Calculated properties

Crystal & Symmetry & Case & Method & Remark & Result & observed \\
\hline
In2Te3 & R3m & no spin & r2SCAN+rVV10 & - & calculated band gap 0.71 eV & In2Te3 (defect zincblende, F-43m): band gap = 1.12 eV \\
ScVN2 & R-3m & double counting: following, bands: r2scan, kelvin: 600 & r2SCAN+DMFT at 600 K & - & magnetic ions' share of the states at the poorer edge of the gap by DMFT, taken as 0 if there is no gap or a wide band sets it 0.00 % & - \\
Nb$_{3}$SrNaTe$_{3}$O$_{18}$ & P$\bar{3}$m1 & - & r2SCAN & - & shear modulus 89.5 GPa; Young's modulus 209 GPa & - \\
CuInCr4S8 & F-43m & - & r2SCAN & - & net magnetic moment 0.00 μB/atom & - \\
AlHTe & P2$_{1}$/c & - & r2SCAN+rVV10 & - & volume 20.8 Å³/atom & - \\
SnAuBO$_{4}$ & P1 & - & r2SCAN+rVV10 & the magnetic order is undecided & largest atomic moment 0.17 μB; magnetisation 0.01 T; size of the spin polarisation at Fermi level 10 %; lead of parallel spins over the best other order 0.0 meV per magnetic atom & - \\
Ag$_{2}$Se & Pnma & - & r2SCAN+rVV10 & - & net magnetic moment 0.00 μB/atom & - \\
Cu$_{2}$NiZr & Pm & - & r2SCAN & - & net magnetic moment 0.00 μB/atom & - \\
Ba$_{4}$Sb$_{2}$Te & I$\bar{4}$2d & - & r2SCAN+rVV10 & - & net magnetic moment 0.00 μB/atom & - \\
VSr$_{3}$Sb$_{3}$ & Pnma & - & r2SCAN & - & density 4.64 g/cm³; energy above competing phases 83 meV/atom; cohesive energy 3.48 eV/atom & - \\
FeBiCaO$_{4}$ & Pc & - & r2SCAN+U & - & volume 14.3 Å³/atom & - \\
Ag2HfIrO5 & P1 & - & r2SCAN & the magnetic order is undecided & largest atomic moment 0.53 μB; magnetisation 0.05 T; size of the spin polarisation at Fermi level 11 %; lead of parallel spins over the best other order 0.0 meV per magnetic atom & - \\